Formula	Theory	Remark	Result
YSe on AlGaN2(000-1)	r2SCAN with HSE06 band edges	this method failed its lab check	Schottky barrier to the conduction band 1.21 eV; Schottky barrier to the valence band 2.98 eV
amorphous HfₓSi₁₋ₓO₂ (x = 0.6)/gallium nitride interface	r2SCAN with hybrid band edges	a learned potential made the glass; this method failed a lab check: barrier for electrons	electron injection barrier 2.906 eV
La3Hf on amorphous SiO2	DFT (r2SCAN)	a learned potential made the glass	effective work function 3.174 eV; vacuum WF of the gate electrode with the dielectric removed 2.699 eV
molybdenum disilicide (110)/monolayer zirconium diselenide contact	r2SCAN+rVV10	-	unrelaxed work of adhesion 0.904 J/m2; monolayer–substrate separation 2.711 Å; WF of the contact 4.097 eV; vacuum level with the sheet relative to that without it 0.970 eV
I4/mmm Ca₄Bi₂O (001)/F4̄3m aluminum arsenide (110) interface	r2SCAN+rVV10	-	ideal work of separation 0.44 J/m2; minimum atom–atom distance between film and substrate 2.88 Å; interface dipole (ID) -0.71 eV
P4₂/mnm zinc antimonate (100)/Fm3̄m cesium hydride (100) interface	r2SCAN+rVV10	-	ideal work of separation 0.46 J/m2; minimum atom–atom distance between film and substrate 2.98 Å; interface dipole (ID) 2.50 eV
gold/AlGaAs₂ (001) Schottky junction	r2SCAN with HSE06 band edges	this method failed a lab check: a barrier's change between two contacts on one III–V crystal; this method failed a lab check: a barrier's change between two nitrides or other such compounds on Si or Ge	Schottky barrier to the conduction band 1.14 eV; Schottky barrier to the valence band 0.60 eV
I4̄ trinickel phosphide (100)/P4̄m2 AlInAs₂ (100) [zincblende (110)] interface	r2SCAN+rVV10	this method failed a lab check: work of separation	ideal work of separation 1.79 J/m2
amorphous SiₓHf₁₋ₓO₂ (x = 0.9)/3C-SiC interface	DFT (r2SCAN)	a learned potential made the glass; this method failed its lab check	gate dielectric density 2.778 g/cc; ion-clamped dielectric constant of the insulator 2.253
indium antimonide/InₓAl₁₋ₓSb (x = 0.875) heterojunction on a (001) InSb substrate	HSE06 with spin–orbit coupling	-	conduction band offset of In₀.₈₇₅Al₀.₁₂₅Sb with respect to InSb 0.132 eV; valence band offset of InSb with respect to In₀.₈₇₅Al₀.₁₂₅Sb 0.025 eV; calculated band gap E_g of InSb 0.077 eV; calculated band gap E_g of In₀.₈₇₅Al₀.₁₂₅Sb 0.234 eV
amorphous alumina–crystalline Mo₃HfC₄ interface	DFT (r2SCAN)	a learned potential made the glass	vacuum WF of the gate electrode with the dielectric removed 3.770 eV; unrelaxed W_sep 1.271 J/m2
Fm3̄m Co₂MnSn (110)/Pnma lanthanum yttrium oxide (100) interface	r2SCAN+rVV10	this method failed a lab check: work of separation	ideal work of separation 1.34 J/m2
Pnna tin tungstate (010)/Fd3̄m zinc aluminate (111) interface	r2SCAN+rVV10	-	minimum atom–atom distance between film and substrate 1.69 Å
interface of Pt(110) on β-Ga2O3(100)	DFT (r2SCAN)	an idealized interface; this method failed its lab check on Si and Ge	electron injection barrier at the contact 0.70 eV; p-type SBH 2.32 eV
Fm3̄m lead selenide (100)/F4̄3m cadmium sulfide (110) interface	r2SCAN+rVV10	-	ideal work of separation 0.39 J/m2; minimum atom–atom distance between film and substrate 2.86 Å; interface dipole (ID) -0.77 eV
Fm3̄m rubidium telluride (110)/P2₁/m hafnium trisulfide (001)	r2SCAN+rVV10 with HSE06 band edges	-	valence band offset of Rb₂Te with respect to HfS₃ 1.28 eV; conduction band offset of Rb₂Te with respect to HfS₃ 1.86 eV